Calculated properties

## cubic ScPtCuAl [F4̄3m]
OFR2 results
computed bandgap: 0.0 eV

## tetragonal MnFe₂MgN [P4/mmm]
MACE-MPA-0 (machine-learned potential) results
elastic stiffness coefficient c44: 60.06 GPa
Poisson's ratio (Hill): 0.265
longitudinal sound velocity vl (polycrystalline): 6.246 km/s
polycrystalline transverse sound velocity: 3.533 km/s
elastic-constant Debye temperature TD: 518.1 K

## MgCd4S2Se3 [R3m]
PET-OMat-S (machine-learned potential) results
frequency of the lowest Γ-point optical mode (negative values denote imaginary frequencies): 25.82 cm-1

## trigonal AlPbTe₃ [P3̄1m]
rev-vdW-DF2 results
volume per atom: 32 Å3/atom

## orthorhombic BeSe₂ [Pnnm]
r²SCAN-L results
E_form: -0.3 eV per atom

## triclinic C₁₀H₆S₂ [P1̄], under an applied pressure of 4 GPa
M05-2X results
computed Eg^dir: 5.254 eV

## Pb3ZrTi2O9 [Pm], +0.8% uniaxial strain along [001]
r²SCAN results
cell parameter a: 5.824 Å
unit cell dimension b: 3.972 Å
c-axis length: 9.055 Å
theoretical density: 7.810 g cm⁻³
average nearest-neighbor distance ⟨dNN⟩: 2.025 Å
shortest Zr nearest-neighbour distance: 1.966 Å

## hexagonal Pt₂Ge₃ [P6₃/mmc]
PET-OMat-S (machine-learned potential) results
E_form: -0.4 eV per atom